First-principles data

At the r²SCAN level, MgHgZnF₆ [P-31c] shows a magnitude of e²qQ/h at the Hg site of 5.77 MHz and a highest Hg NQR frequency of 2.88 MHz.
At the r²SCAN with HSE06 band edges level, the point defect W(Sb) in Sr₂RhSbO₆ [P2₁/c] (remark: further charges may be stable) shows an ε(+/0) − E_v of 1.93 eV and a donor ionization energy (+/0) of 0.10 eV.
At the r²SCAN level, Ru₃Ir [Pmm2] shows an electric field gradient V_zz at Ir of -2.02 ×10²¹ V/m², a η of the EFG at Ir of 0.49, a magnitude of e²qQ/h at the Ir site of 39.8 MHz and a highest Ir NQR frequency of 20.7 MHz.
According to GW (G₀W₀@r²SCAN), Ag₂CuAsO₄ [P1] has a calculated band gap of 0.9 eV.
According to r²SCAN, TiTa3Se6 [P6322] has an average Ti Bader charge of 1.52 e, an average Ta Bader charge of 1.44 e and an average Se Bader charge of -0.98 e.
At the r²SCAN+rVV10 with HSE06 band edges level, the point defect Teᵢ in Ba₂OTe [P4/nmm] (remark: further charges may be stable) shows an ε(2+/+) − E_v of 0.46 eV, an ε(0/2-) − E_v of 2.31 eV and an E_c − ε(0/2-) of 0.30 eV.
At the r²SCAN with HSE06 band edges level, the point defect Pd(Na) in Na₂PdP₂O₇ [C2/c] (remark: further charges may be stable) shows an unpaired electron count at charge +1 of 2 and an unpaired electron count at charge -1 of 2.
At the r²SCAN with HSE06 band edges level, the point defect Fe(Si) in benitoite-type BaSi₄O₉ (Wyckoff 2c, x = 1/3, y = 2/3, z = 0, under growth conditions that most favour this defect) shows a defect formation energy with E_F halfway between the VBM and CBM of 0.41 eV.
At the r²SCAN level, 193Ir Mössbauer spectroscopy of RbLi₆IrO₆ [R-3m] shows an Ir quadrupole splitting of 4.45 mm/s, an electric field gradient V_zz at Ir of 28.8 ×10²¹ V/m² and a η of the EFG at Ir of 0.00.
At the HSE06 + SOC level, holes in LuScO3 [P63/mmc] shows a 300 K Seebeck coefficient when doped to 1e+18 carriers per cubic centimeter of 615 μV K⁻¹, a 300 K Seebeck coefficient when doped to 1e+19 carriers per cubic centimeter of 418 μV K⁻¹, a 300 K Seebeck coefficient when doped to 1e+20 carriers per cubic centimeter of 231 μV K⁻¹ and a 300 K Seebeck coefficient when doped to 1e+21 carriers per cubic centimeter of 87 μV K⁻¹.
At the r²SCAN level, Rb2Mg3HgF12 [R-3m] shows an electric field gradient V_zz at Hg of 10.7 ×10²¹ V/m², a η of the EFG at Hg of 0.00, a magnitude of e²qQ/h at the Hg site of 100 MHz and a highest Hg NQR frequency of 50.0 MHz.
At the r²SCAN + SOC level, VIrSi [Pnma] shows an orbital moment per V atom (M ∥ a) of 0.034 μB, an orbital moment per Ir atom (M ∥ a) of 0.010 μB, a μ_orb of V (spins ∥ b) of 0.032 μB and a μ_orb of Ir (spins ∥ b) of 0.005 μB.
According to r²SCAN + SOC, CsVP2S7 [C2] has a magnetocrystalline anisotropy constant of 0.0072 MJ/m³ and a magnetic anisotropy ΔE of 0.013 meV per magnetic atom.
According to r²SCAN, YMgFe2O6 [P1] has a Weiss constant θ of -471 K.
At the r²SCAN level, zinc-blende BeS [F-43m] (remark: signs depend on the cell's orientation) shows an electro-optic tensor element r41 of 0.24 pm/V.
At the r²SCAN + SOC level, Cs3CrF7 [Pbam] shows a magnetocrystalline anisotropy constant of 0.012 MJ/m³ and a magnetic anisotropy ΔE of 0.016 meV per magnetic atom.